Computed values

SevenNet-l3i5 (machine-learned potential) gives antiperovskite PdCu3N a volume per atom of 12 A^3/atom.